Relaxed structures from a DFT study of these cases:
- MoO2Cl2 adsorbed on a full inhibitor layer of pyridine (bound by pyridine → C5H4N* + ½ H2; 4.2 per nm²) on bare Pt(111)
- the reaction MoO2Cl2 → MoO2Cl* + Cl* at a full inhibitor layer of pyridine (bound by pyridine → C5H4N* + ½ H2; 4.2 per nm²) on bare Pt(111)
- the reaction [C5H4N]* + MoO2Cl2 → Cl* + [C5H4N]MoO2Cl* at a full inhibitor layer of pyridine (bound by pyridine → C5H4N* + ½ H2; 4.2 per nm²) on bare Pt(111)
- MoO2Cl2 adsorbed on a full inhibitor layer of pyridine (bound by pyridine → C5H4N* + ½ H2; 4.2 per nm²), less one molecule per cell, on bare Pt(111)
- the reaction MoO2Cl2 → MoO2Cl* + Cl* at a full inhibitor layer of pyridine (bound by pyridine → C5H4N* + ½ H2; 4.2 per nm²), less one molecule per cell, on bare Pt(111)

They can include metastable forms and reference structures, such as a clean host or a free molecule. Learned potentials proposed many of the starting structures, and made any amorphous part.

A slab (C35Cl2H28MoN7O2Pt100), relaxed in r2SCAN+rVV10 with the first 50 atoms held:
175
Lattice="13.878 0 0 -6.939 12.0187 0 0 0 27.5" pbc="T T F"
Pt 0 1.602 6
Pt 2.776 1.602 6
Pt 5.551 1.602 6
Pt 8.327 1.602 6
Pt 11.102 1.602 6
Pt -1.388 4.006 6
Pt 1.388 4.006 6
Pt 4.163 4.006 6
Pt 6.939 4.006 6
Pt 9.715 4.006 6
Pt -2.776 6.41 6
Pt 0 6.41 6
Pt 2.776 6.41 6
Pt 5.551 6.41 6
Pt 8.327 6.41 6
Pt -4.163 8.814 6
Pt -1.388 8.814 6
Pt 1.388 8.814 6
Pt 4.163 8.814 6
Pt 6.939 8.814 6
Pt -5.551 11.217 6
Pt -2.776 11.217 6
Pt 0 11.217 6
Pt 2.776 11.217 6
Pt 5.551 11.217 6
Pt 1.388 0.801 8.266
Pt 4.163 0.801 8.266
Pt 6.939 0.801 8.266
Pt 9.715 0.801 8.266
Pt 12.49 0.801 8.266
Pt 0 3.205 8.266
Pt 2.776 3.205 8.266
Pt 5.551 3.205 8.266
Pt 8.327 3.205 8.266
Pt 11.102 3.205 8.266
Pt -1.388 5.609 8.266
Pt 1.388 5.609 8.266
Pt 4.163 5.609 8.266
Pt 6.939 5.609 8.266
Pt 9.715 5.609 8.266
Pt -2.776 8.012 8.266
Pt 0 8.012 8.266
Pt 2.776 8.012 8.266
Pt 5.551 8.012 8.266
Pt 8.327 8.012 8.266
Pt -4.163 10.416 8.266
Pt -1.388 10.416 8.266
Pt 1.388 10.416 8.266
Pt 4.163 10.416 8.266
Pt 6.939 10.416 8.266
Pt 2.773 -0.001 10.434
Pt 5.582 0.038 10.465
Pt 8.341 0.032 10.485
Pt 11.109 0.007 10.533
Pt 1.352 2.42 10.47
Pt 4.197 2.43 10.522
Pt -2.76 4.831 10.523
Pt 2.792 4.8 10.502
Pt 5.578 4.77 10.536
Pt 1.366 7.188 10.526
Pt 4.156 7.237 10.502
Pt 6.969 7.18 10.48
Pt -5.517 9.587 10.502
Pt -2.76 9.563 10.48
Pt -0.018 9.56 10.545
Pt 2.741 9.576 10.544
Pt 5.537 9.605 10.481
Pt 6.902 12.002 10.523
Pt 12.443 2.408 10.566
Pt 9.714 2.455 10.58
Pt 0.04 4.833 10.646
Pt 8.35 4.8 10.558
Pt 6.979 2.413 10.709
Pt -1.392 7.18 10.655
Pt 9.712 7.188 10.656
Pt -2.778 11.256 12.638
Pt 2.749 1.561 12.673
Pt 5.514 6.453 12.698
Pt 6.963 8.794 12.703
Pt -5.534 11.21 12.741
Pt -0.008 11.197 12.712
Pt 2.745 11.165 12.712
Pt 0.035 1.581 12.788
Pt -1.315 3.99 12.818
Pt 2.789 6.406 12.753
Pt 5.519 1.589 12.899
Pt 11.186 1.605 12.893
Pt 1.397 3.936 12.908
Pt 4.179 4.048 12.861
Pt 9.776 3.983 12.91
Pt 8.232 6.394 12.94
Pt -4.201 8.775 12.883
Pt 1.387 8.809 12.864
Pt 4.18 8.828 12.911
Pt -1.488 8.856 12.946
Pt 5.605 11.197 12.851
Pt 8.35 1.519 12.974
Pt 6.968 3.907 12.95
Pt -2.736 6.37 12.989
Pt 0.052 6.422 13.086
C 9.132 1.1 14.728
C 3.456 4.347 14.672
C 7.559 5.932 14.745
C 4.732 9.325 14.735
C -2.235 9.432 14.696
N 10.475 1.296 14.78
N 7.088 4.665 14.826
C -3.095 5.785 14.827
N 1.155 8.32 14.808
N -3.583 9.294 14.757
N 5.461 10.464 14.759
N 2.277 3.626 14.887
N 10.16 4.586 14.867
C 0.48 7.147 14.873
Cl 4.849 1.341 15.153
O 1.814 0.346 15.281
H 4.799 5.774 15.479
C 3.931 5.161 15.673
H -5.37 9.62 15.727
H 2.072 9.933 15.699
H -0.514 10.161 15.733
H 7.913 7.729 15.848
C -4.294 9.664 15.827
C -1.573 9.971 15.8
H 6.727 11.761 15.757
H 7.39 0.564 15.862
C 8.46 0.735 15.903
C 11.167 1.231 15.921
H 12.224 1.461 15.87
H 6.339 3.089 15.926
C 7.58 6.705 15.907
H 3.952 7.719 15.913
C 4.551 8.618 15.925
C 1.545 9.006 15.888
C 6.093 10.89 15.86
H 9.274 3.088 15.969
H 0.442 3.695 15.95
C 9.83 4.009 16.027
C 6.711 4.103 15.982
C -2.817 6.444 16.025
H -2.34 7.411 16.001
Mo 2.361 1.749 16.138
C 1.514 3.808 16.053
C 0.165 6.65 16.137
H -0.384 5.726 16.213
C 3.306 5.163 16.945
C -2.29 10.308 16.938
C -3.67 10.145 16.962
C 9.173 0.627 17.09
C 10.54 0.894 17.109
C 2.106 4.531 17.127
C 7.194 6.143 17.116
C 5.153 9.073 17.089
C 5.953 10.21 17.057
C 10.145 4.594 17.239
C 6.771 4.82 17.163
C -3.117 5.837 17.233
C 1.252 8.54 17.156
C 0.541 7.352 17.273
O 3.371 1.546 17.496
Cl 0.39 1.541 17.597
H 3.763 5.713 17.76
H -4.267 10.468 17.804
H -1.782 10.752 17.786
H 6.46 10.596 17.933
H 8.656 0.356 18.005
H 11.131 0.847 18.014
H 7.233 6.742 18.02
H 5.013 8.525 18.015
H 1.571 9.108 18.021
H 6.459 4.346 18.085
H 1.575 4.566 18.07
H 9.871 4.09 18.156
H -2.881 6.343 18.163
H 0.285 6.963 18.252

A slab (C35H28N7Pt100), relaxed in r2SCAN+rVV10 with the first 50 atoms held:
170
Lattice="13.878 0 0 -6.939 12.0187 0 0 0 25" pbc="T T F"
Pt 0 1.602 6
Pt 2.776 1.602 6
Pt 5.551 1.602 6
Pt 8.327 1.602 6
Pt 11.102 1.602 6
Pt -1.388 4.006 6
Pt 1.388 4.006 6
Pt 4.163 4.006 6
Pt 6.939 4.006 6
Pt 9.715 4.006 6
Pt -2.776 6.41 6
Pt 0 6.41 6
Pt 2.776 6.41 6
Pt 5.551 6.41 6
Pt 8.327 6.41 6
Pt -4.163 8.814 6
Pt -1.388 8.814 6
Pt 1.388 8.814 6
Pt 4.163 8.814 6
Pt 6.939 8.814 6
Pt -5.551 11.217 6
Pt -2.776 11.217 6
Pt 0 11.217 6
Pt 2.776 11.217 6
Pt 5.551 11.217 6
Pt 1.388 0.801 8.266
Pt 4.163 0.801 8.266
Pt 6.939 0.801 8.266
Pt 9.715 0.801 8.266
Pt 12.49 0.801 8.266
Pt 0 3.205 8.266
Pt 2.776 3.205 8.266
Pt 5.551 3.205 8.266
Pt 8.327 3.205 8.266
Pt 11.102 3.205 8.266
Pt -1.388 5.609 8.266
Pt 1.388 5.609 8.266
Pt 4.163 5.609 8.266
Pt 6.939 5.609 8.266
Pt 9.715 5.609 8.266
Pt -2.776 8.012 8.266
Pt 0 8.012 8.266
Pt 2.776 8.012 8.266
Pt 5.551 8.012 8.266
Pt 8.327 8.012 8.266
Pt -4.163 10.416 8.266
Pt -1.388 10.416 8.266
Pt 1.388 10.416 8.266
Pt 4.163 10.416 8.266
Pt 6.939 10.416 8.266
Pt 2.782 0.005 10.454
Pt 5.58 0.029 10.465
Pt 8.344 0.022 10.485
Pt 1.372 2.406 10.485
Pt 4.196 2.427 10.543
Pt -2.755 4.828 10.511
Pt 2.802 4.795 10.499
Pt 1.373 7.197 10.513
Pt 4.174 7.238 10.496
Pt 6.968 7.17 10.494
Pt -5.508 9.587 10.508
Pt -2.757 9.583 10.495
Pt 2.752 9.58 10.549
Pt 5.552 9.6 10.486
Pt 4.177 12.012 10.534
Pt 6.915 11.988 10.53
Pt 7.007 2.417 10.643
Pt 9.735 2.446 10.578
Pt 12.46 2.381 10.575
Pt 0.042 4.826 10.598
Pt 5.563 4.757 10.559
Pt 8.355 4.801 10.56
Pt -1.393 7.188 10.642
Pt -0.014 9.568 10.555
Pt 9.71 7.19 10.658
Pt 2.8 1.55 12.741
Pt 2.807 6.412 12.704
Pt 5.512 6.427 12.723
Pt 6.991 8.782 12.712
Pt -0.016 11.221 12.735
Pt 2.754 11.17 12.724
Pt -2.757 11.289 12.699
Pt 0.078 1.556 12.806
Pt 5.529 1.576 12.841
Pt -1.316 3.983 12.783
Pt 1.364 3.952 12.837
Pt -5.494 11.209 12.762
Pt 8.332 1.532 12.947
Pt 11.215 1.591 12.896
Pt 6.939 3.893 12.911
Pt 9.791 3.96 12.898
Pt -4.181 8.777 12.89
Pt 1.39 8.829 12.864
Pt 4.199 8.828 12.906
Pt -1.468 8.861 12.941
Pt 5.647 11.194 12.858
Pt 4.138 4.026 12.97
Pt -2.741 6.362 12.968
Pt 0.053 6.439 13.023
Pt 8.234 6.373 12.956
C 9.112 1.049 14.683
C 4.82 9.268 14.715
C -2.193 9.39 14.7
N 10.46 1.235 14.762
N 2.02 3.764 14.752
C 3.316 4.159 14.757
N 7.151 4.569 14.803
C -3.012 5.746 14.806
C 7.636 5.836 14.76
C 0.579 7.056 14.819
N 1.209 8.257 14.796
N -3.542 9.257 14.767
N 5.51 10.436 14.77
N 10.229 4.552 14.862
H 0.335 3.094 15.713
H 2.145 9.826 15.743
H 7.357 0.47 15.766
C 8.424 0.646 15.841
H 6.495 2.92 15.839
H 4.196 7.541 15.82
H -5.325 9.544 15.752
C -4.249 9.615 15.844
C -1.521 9.898 15.821
H -0.454 10.05 15.762
H 6.788 11.707 15.764
C 11.129 1.098 15.91
H 12.189 1.31 15.858
C 1.347 3.455 15.864
C 6.867 3.932 15.944
C 4.737 8.478 15.87
C 1.66 8.869 15.896
C 6.185 10.811 15.864
H 9.408 3.037 15.988
C 9.98 3.949 16.028
C 3.863 4.532 15.988
H 4.821 5.023 16.009
C -2.634 6.367 15.999
C 7.743 6.533 15.967
H -2.137 7.323 15.963
H 8.091 7.555 15.951
H -0.111 5.491 16.097
C 0.398 6.44 16.058
C 9.115 0.478 17.031
C 5.377 8.887 17.026
C -3.62 10.084 16.981
C 6.129 10.063 17.025
C -2.233 10.226 16.962
C 10.488 0.716 17.075
C 1.928 3.632 17.105
C 1.498 8.287 17.14
C 3.18 4.242 17.159
C 10.393 4.495 17.229
C 7.015 4.572 17.161
C -2.85 5.73 17.21
C 7.437 5.899 17.162
C 0.86 7.052 17.213
H -4.21 10.361 17.845
H -1.71 10.616 17.829
H 8.584 0.168 17.925
H 5.322 8.273 17.919
H 6.675 10.391 17.901
H 11.058 0.605 17.988
H 1.383 3.362 18
H 1.877 8.792 18.019
H 6.785 4.043 18.076
H 3.628 4.49 18.116
H -2.528 6.204 18.132
H 7.551 6.436 18.098
H 10.177 3.971 18.151
H 0.724 6.562 18.172

A slab (C30Cl2H24MoN6O2Pt100), relaxed in r2SCAN+rVV10 with the first 50 atoms held:
165
Lattice="13.878 0 0 -6.939 12.0187 0 0 0 25" pbc="T T F"
Pt 0 1.602 6
Pt 2.776 1.602 6
Pt 5.551 1.602 6
Pt 8.327 1.602 6
Pt 11.102 1.602 6
Pt -1.388 4.006 6
Pt 1.388 4.006 6
Pt 4.163 4.006 6
Pt 6.939 4.006 6
Pt 9.715 4.006 6
Pt -2.776 6.41 6
Pt 0 6.41 6
Pt 2.776 6.41 6
Pt 5.551 6.41 6
Pt 8.327 6.41 6
Pt -4.163 8.814 6
Pt -1.388 8.814 6
Pt 1.388 8.814 6
Pt 4.163 8.814 6
Pt 6.939 8.814 6
Pt -5.551 11.217 6
Pt -2.776 11.217 6
Pt 0 11.217 6
Pt 2.776 11.217 6
Pt 5.551 11.217 6
Pt 1.388 0.801 8.266
Pt 4.163 0.801 8.266
Pt 6.939 0.801 8.266
Pt 9.715 0.801 8.266
Pt 12.49 0.801 8.266
Pt 0 3.205 8.266
Pt 2.776 3.205 8.266
Pt 5.551 3.205 8.266
Pt 8.327 3.205 8.266
Pt 11.102 3.205 8.266
Pt -1.388 5.609 8.266
Pt 1.388 5.609 8.266
Pt 4.163 5.609 8.266
Pt 6.939 5.609 8.266
Pt 9.715 5.609 8.266
Pt -2.776 8.012 8.266
Pt 0 8.012 8.266
Pt 2.776 8.012 8.266
Pt 5.551 8.012 8.266
Pt 8.327 8.012 8.266
Pt -4.163 10.416 8.266
Pt -1.388 10.416 8.266
Pt 1.388 10.416 8.266
Pt 4.163 10.416 8.266
Pt 6.939 10.416 8.266
Pt 8.327 0.003 10.476
Pt 11.137 0 10.539
Pt 1.37 2.396 10.538
Pt 4.178 2.413 10.513
Pt 9.727 2.387 10.524
Pt -2.752 4.784 10.516
Pt 2.799 4.789 10.512
Pt 8.339 4.807 10.515
Pt -1.377 7.175 10.505
Pt 1.412 7.167 10.514
Pt 6.944 7.175 10.504
Pt 2.788 9.541 10.538
Pt -5.521 9.629 10.497
Pt -2.782 9.627 10.48
Pt 0.032 9.588 10.478
Pt 5.554 9.612 10.484
Pt -1.408 12.004 10.519
Pt -0.01 0.021 10.578
Pt 2.8 0.057 10.601
Pt 6.974 2.426 10.583
Pt 12.46 2.393 10.637
Pt -0.004 4.822 10.568
Pt 5.546 4.782 10.569
Pt 4.224 7.196 10.584
Pt 9.7 7.223 10.559
Pt -1.397 8.785 12.665
Pt 6.998 8.804 12.684
Pt 0.01 11.162 12.735
Pt 2.784 11.159 12.684
Pt 5.577 1.514 12.774
Pt 9.754 4.015 12.759
Pt 1.375 4.056 12.761
Pt -2.782 6.384 12.784
Pt 2.836 6.38 12.774
Pt 1.458 8.805 12.818
Pt -5.528 11.181 12.785
Pt 2.83 1.528 12.905
Pt 8.33 1.516 12.87
Pt 0.053 1.561 12.9
Pt 11.116 1.599 12.946
Pt 6.976 3.836 12.874
Pt 4.165 3.983 12.894
Pt 5.607 6.406 12.925
Pt 8.345 6.418 12.876
Pt -4.127 8.769 12.877
Pt 4.206 8.783 12.941
Pt 5.598 11.168 12.879
Pt -1.376 4.059 12.951
Pt 0.009 6.466 12.986
Pt -2.738 11.164 12.956
C 6.955 6.041 14.479
C 8.931 1.171 14.697
C 3.734 3.456 14.739
N 7.056 4.69 14.71
N 0.936 8.44 14.736
N 10.273 1.246 14.825
N 3.095 2.269 14.803
C 0.131 7.358 14.758
N -3.68 9.312 14.804
C 4.634 9.345 14.772
N 5.422 10.445 14.798
C -2.997 10.478 14.781
O -0.014 1.684 14.967
Mo -0.529 3.386 15.261
H 6.968 7.965 15.449
O 0.795 4.393 15.525
C 7.038 6.896 15.608
H 1.813 10.067 15.649
H 7.075 0.742 15.664
C 8.145 0.834 15.802
Cl 11.166 4.298 15.839
H -4.417 7.683 15.828
C 1.168 9.212 15.805
H 6.692 11.714 15.814
H 2.173 0.791 15.903
C 3.998 4.157 15.917
C 7.26 4.171 15.917
H 4.488 5.12 15.858
C -3.911 8.633 15.934
C 6.041 10.854 15.915
C 10.866 1.022 16
H 11.94 1.095 16.027
C 2.703 1.731 15.965
H 7.355 3.095 15.968
H -1.219 6.224 15.989
C -0.519 7.045 15.955
H 3.687 7.827 15.95
C 4.335 8.693 15.972
C -2.547 11.02 15.987
H -2.005 11.956 15.97
C 7.232 6.364 16.867
C 8.753 0.614 17.029
C 7.353 4.983 17.035
C 0.588 8.904 17.018
C 10.135 0.713 17.133
C 3.607 3.609 17.127
C -0.272 7.809 17.083
C 4.914 9.144 17.149
C 5.803 10.215 17.12
C 2.953 2.381 17.158
C -3.499 9.143 17.151
C -2.814 10.355 17.173
Cl -0.636 2.712 17.616
H 7.302 7.029 17.723
H 8.151 0.364 17.896
H 0.795 9.523 17.882
H 3.794 4.149 18.049
H 7.526 4.537 18.004
H -0.765 7.552 18.013
H 6.297 10.575 18.013
H 10.66 0.568 18.067
H 2.599 1.946 18.082
H -3.696 8.582 18.056
H 4.695 8.638 18.083
H -2.475 10.774 18.114

A slab (C30Cl2H24MoN6O2Pt100), relaxed in r2SCAN+rVV10 with the first 50 atoms held:
165
Lattice="13.878 0 0 -6.939 12.0187 0 0 0 25" pbc="T T F"
Pt 0 1.602 6
Pt 2.776 1.602 6
Pt 5.551 1.602 6
Pt 8.327 1.602 6
Pt 11.102 1.602 6
Pt -1.388 4.006 6
Pt 1.388 4.006 6
Pt 4.163 4.006 6
Pt 6.939 4.006 6
Pt 9.715 4.006 6
Pt -2.776 6.41 6
Pt 0 6.41 6
Pt 2.776 6.41 6
Pt 5.551 6.41 6
Pt 8.327 6.41 6
Pt -4.163 8.814 6
Pt -1.388 8.814 6
Pt 1.388 8.814 6
Pt 4.163 8.814 6
Pt 6.939 8.814 6
Pt -5.551 11.217 6
Pt -2.776 11.217 6
Pt 0 11.217 6
Pt 2.776 11.217 6
Pt 5.551 11.217 6
Pt 1.388 0.801 8.266
Pt 4.163 0.801 8.266
Pt 6.939 0.801 8.266
Pt 9.715 0.801 8.266
Pt 12.49 0.801 8.266
Pt 0 3.205 8.266
Pt 2.776 3.205 8.266
Pt 5.551 3.205 8.266
Pt 8.327 3.205 8.266
Pt 11.102 3.205 8.266
Pt -1.388 5.609 8.266
Pt 1.388 5.609 8.266
Pt 4.163 5.609 8.266
Pt 6.939 5.609 8.266
Pt 9.715 5.609 8.266
Pt -2.776 8.012 8.266
Pt 0 8.012 8.266
Pt 2.776 8.012 8.266
Pt 5.551 8.012 8.266
Pt 8.327 8.012 8.266
Pt -4.163 10.416 8.266
Pt -1.388 10.416 8.266
Pt 1.388 10.416 8.266
Pt 4.163 10.416 8.266
Pt 6.939 10.416 8.266
Pt 8.332 0.004 10.477
Pt 1.371 2.39 10.542
Pt 4.176 2.413 10.514
Pt 9.735 2.38 10.524
Pt -2.743 4.781 10.513
Pt 2.802 4.788 10.517
Pt 8.339 4.787 10.497
Pt -4.139 7.234 10.519
Pt -1.356 7.175 10.506
Pt 1.421 7.167 10.515
Pt 6.944 7.173 10.494
Pt 2.794 9.536 10.54
Pt -5.519 9.625 10.496
Pt -2.77 9.639 10.481
Pt 0.04 9.594 10.477
Pt 5.559 9.605 10.493
Pt -1.405 12.01 10.525
Pt 4.203 12.014 10.538
Pt -0.008 0.014 10.586
Pt 2.803 0.054 10.602
Pt 6.974 2.426 10.59
Pt 12.466 2.385 10.641
Pt 0.004 4.816 10.57
Pt 5.543 4.78 10.566
Pt 4.233 7.191 10.615
Pt 8.414 6.398 12.745
Pt -1.383 8.788 12.662
Pt 7.022 8.768 12.699
Pt 0.019 11.173 12.734
Pt 2.796 11.158 12.68
Pt 5.587 1.528 12.776
Pt 1.389 4.044 12.765
Pt 9.765 4.01 12.758
Pt -2.746 6.376 12.787
Pt 2.826 6.377 12.783
Pt 1.459 8.811 12.822
Pt -5.515 11.171 12.784
Pt 2.841 1.519 12.904
Pt 8.33 1.535 12.865
Pt 0.055 1.555 12.917
Pt 6.978 3.891 12.891
Pt 4.164 3.977 12.908
Pt -1.366 4.051 12.945
Pt 5.633 6.389 12.947
Pt -4.114 8.76 12.853
Pt 5.622 11.146 12.884
Pt 11.119 1.591 12.953
Pt 0.021 6.459 12.992
Pt 4.212 8.768 12.955
Pt -2.725 11.156 12.973
C 8.92 1.17 14.69
C 6.553 5.987 14.657
N 0.907 8.457 14.736
N 10.262 1.236 14.826
N 3.11 2.239 14.805
C 3.744 3.429 14.755
N 6.984 4.706 14.762
C 0.132 7.352 14.762
N -3.709 9.287 14.786
C 4.568 9.383 14.783
C -3.007 10.443 14.785
N 5.4 10.45 14.808
O 0.016 1.614 14.973
Mo -0.5 3.324 15.242
O 0.812 4.341 15.521
H 6.489 7.885 15.65
H 1.707 10.13 15.635
H 7.051 0.787 15.652
C 8.122 0.853 15.794
H 7.88 3.2 15.843
C 6.743 6.842 15.752
H 9.347 7.681 15.778
C 1.09 9.255 15.795
H 6.687 11.692 15.837
H 2.195 0.739 15.879
C 4.002 4.111 15.945
C 7.534 4.222 15.88
Cl 11.23 4.252 15.875
H 4.476 5.083 15.907
C -3.996 8.613 15.905
C 5.996 10.862 15.936
C 10.844 1.022 16.008
H 11.919 1.09 16.046
C 2.723 1.679 15.958
H -1.184 6.183 15.995
C -0.516 7.03 15.958
H 3.506 7.948 15.969
C 4.187 8.79 15.991
C -2.571 10.963 16.006
H -2.006 11.886 16.011
C 7.278 6.346 16.929
C 8.721 0.643 17.028
C 7.67 5.012 17.006
C 0.502 8.948 17.004
C 10.103 0.731 17.139
C 3.618 3.541 17.147
C -0.314 7.82 17.076
C -3.605 9.106 17.136
C 5.684 10.274 17.149
C 2.973 2.308 17.16
C 4.737 9.253 17.177
C -2.885 10.298 17.181
Cl -0.576 2.607 17.604
H 7.411 7.01 17.777
H 8.111 0.413 17.895
H 8.118 4.594 17.897
H 0.668 9.591 17.859
H -0.811 7.562 18.004
H -3.845 8.552 18.034
H 6.16 10.64 18.049
H 10.621 0.594 18.079
H 2.624 1.856 18.078
H 3.801 4.07 18.076
H 4.455 8.791 18.117
H -2.558 10.702 18.133

A slab (C30Cl2H24MoN6O2Pt100), relaxed in r2SCAN+rVV10 with the first 50 atoms held:
165
Lattice="13.878 0 0 -6.939 12.0187 0 0 0 25" pbc="T T F"
Pt 0 1.602 6
Pt 2.776 1.602 6
Pt 5.551 1.602 6
Pt 8.327 1.602 6
Pt 11.102 1.602 6
Pt -1.388 4.006 6
Pt 1.388 4.006 6
Pt 4.163 4.006 6
Pt 6.939 4.006 6
Pt 9.715 4.006 6
Pt -2.776 6.41 6
Pt 0 6.41 6
Pt 2.776 6.41 6
Pt 5.551 6.41 6
Pt 8.327 6.41 6
Pt -4.163 8.814 6
Pt -1.388 8.814 6
Pt 1.388 8.814 6
Pt 4.163 8.814 6
Pt 6.939 8.814 6
Pt -5.551 11.217 6
Pt -2.776 11.217 6
Pt 0 11.217 6
Pt 2.776 11.217 6
Pt 5.551 11.217 6
Pt 1.388 0.801 8.266
Pt 4.163 0.801 8.266
Pt 6.939 0.801 8.266
Pt 9.715 0.801 8.266
Pt 12.49 0.801 8.266
Pt 0 3.205 8.266
Pt 2.776 3.205 8.266
Pt 5.551 3.205 8.266
Pt 8.327 3.205 8.266
Pt 11.102 3.205 8.266
Pt -1.388 5.609 8.266
Pt 1.388 5.609 8.266
Pt 4.163 5.609 8.266
Pt 6.939 5.609 8.266
Pt 9.715 5.609 8.266
Pt -2.776 8.012 8.266
Pt 0 8.012 8.266
Pt 2.776 8.012 8.266
Pt 5.551 8.012 8.266
Pt 8.327 8.012 8.266
Pt -4.163 10.416 8.266
Pt -1.388 10.416 8.266
Pt 1.388 10.416 8.266
Pt 4.163 10.416 8.266
Pt 6.939 10.416 8.266
Pt 8.344 0.01 10.477
Pt 11.138 0.001 10.54
Pt 1.382 2.386 10.546
Pt 4.182 2.407 10.516
Pt -2.742 4.777 10.507
Pt 2.799 4.78 10.534
Pt 8.333 4.784 10.494
Pt -4.141 7.233 10.507
Pt -1.374 7.159 10.543
Pt 1.41 7.169 10.52
Pt 6.938 7.175 10.499
Pt 2.785 9.537 10.548
Pt -5.528 9.626 10.492
Pt -2.769 9.637 10.475
Pt 0.043 9.595 10.47
Pt 5.542 9.609 10.488
Pt -1.397 12.006 10.52
Pt 2.806 0.047 10.597
Pt 13.87 0.007 10.574
Pt 6.981 2.415 10.591
Pt 9.739 2.4 10.551
Pt 12.479 2.373 10.636
Pt 0.022 4.813 10.553
Pt 5.535 4.778 10.56
Pt 4.222 7.193 10.615
Pt 9.755 3.918 12.739
Pt 8.317 6.449 12.685
Pt -1.352 8.83 12.662
Pt 6.986 8.802 12.701
Pt 0.035 11.18 12.743
Pt 2.796 11.162 12.692
Pt 5.591 1.515 12.779
Pt 1.377 4.032 12.815
Pt -2.674 6.443 12.769
Pt 2.816 6.37 12.788
Pt -4.138 8.816 12.823
Pt 1.462 8.817 12.844
Pt -5.519 11.184 12.792
Pt 0.082 1.536 12.921
Pt 2.85 1.511 12.904
Pt 8.336 1.519 12.902
Pt 6.936 3.878 12.866
Pt -1.348 4.041 12.875
Pt 4.133 3.963 12.92
Pt 5.623 11.156 12.889
Pt 11.162 1.566 12.977
Pt 5.586 6.393 12.957
Pt 0.057 6.463 13.016
Pt 4.197 8.78 12.965
Pt -2.707 11.162 12.965
C 8.97 1.157 14.715
Cl 9.921 5.601 14.651
C 6.445 5.936 14.677
N 10.315 1.248 14.844
N 3.177 2.175 14.815
C 3.785 3.379 14.772
N 6.871 4.653 14.752
C 0.126 7.356 14.775
N 0.903 8.458 14.764
N -3.765 9.335 14.775
C 4.553 9.395 14.79
C -2.972 10.431 14.773
N 5.407 10.447 14.815
Mo -0.154 3.431 15.038
O 0.1 1.704 15.224
H 7.12 0.726 15.693
H 6.387 7.806 15.717
H 1.684 10.127 15.686
C 8.192 0.811 15.825
H 7.688 3.097 15.819
O 1.079 4.317 15.793
C 6.62 6.757 15.799
H 9.075 7.87 15.785
C 1.064 9.252 15.83
H 6.758 11.626 15.827
H 2.354 0.617 15.875
C 7.357 4.123 15.878
H 4.499 5.023 15.95
C -0.561 7.037 15.95
C -4.158 8.732 15.901
C 6.037 10.824 15.935
C 10.916 1.015 16.016
H 11.991 1.104 16.024
C 2.862 1.566 15.963
C 4.072 4.031 15.973
H -1.234 6.194 15.966
H 3.465 7.985 15.982
C 4.165 8.81 16.001
C -2.483 10.91 15.99
H -1.828 11.77 15.989
Cl -1.921 3.85 16.495
C 8.806 0.582 17.046
C 7.452 4.872 17.036
C 7.103 6.219 16.98
C 0.446 8.943 17.024
C 10.189 0.68 17.144
C -0.381 7.823 17.075
C -3.734 9.201 17.131
C 5.729 10.231 17.147
C 3.168 2.155 17.174
C 3.774 3.408 17.171
C 4.745 9.246 17.182
C -2.874 10.295 17.17
H 8.208 0.322 17.914
H 7.843 4.415 17.935
H 7.219 6.856 17.851
H 0.595 9.584 17.884
H -0.906 7.568 17.989
H -4.06 8.701 18.034
H 6.242 10.558 18.043
H 10.711 0.506 18.075
H 2.906 1.649 18.094
H 3.994 3.911 18.106
H 4.464 8.783 18.122
H -2.509 10.67 18.12
